When an O atom (neighbours Ga at 1.91 Å (which has 4 O), In at 2.08 Å (4 O), In at 2.22 Å (5 O), In at 2.38 Å (6 O); 2.84 Å from the defect) at an O vacancy holding one H (charge +1; as H on metal; the missing O was bonded to 4 In; nearest metals In at 2.1 Å, In at 2.2 Å, In at 2.6 Å, In at 2.6 Å and In at 3.7 Å) in amorphous 3:1:1 indium-gallium-zinc oxide is calculated with HSE06 ΔSCF on r²SCAN geometries (remark: not checked against measurements; a learned potential made the glass; without the cell's charged background, about 0.2 eV higher per unit of positive charge), the core-level O 1s binding-energy shift (relative to its element's mean in the defect-free film) is 0.88 eV.
When an O atom (bonded to 3 Hf at 2.01 to 2.21 Å; 2.9 Å from the defect's centre; 2.9 Å into the amorphous HfO2 from the SiO2/HfO2 interface nearest the channel's upper face) at an O vacancy (charge 0; 3.5 Å into the amorphous HfO2 from the SiO2/HfO2 interface nearest the channel's upper face) in a stack of HfO2/SiO2 on Si(110) is calculated with HSE06 ΔSCF (remark: atoms' shifts narrowly missed their lab check; one small model of the interface; includes this model's interface dipole; not converged with the cell's size), the core-level O 1s binding-energy shift (relative to the mean line inside the amorphous SiO2 on the channel's upper face without the defect) is -1.86 eV.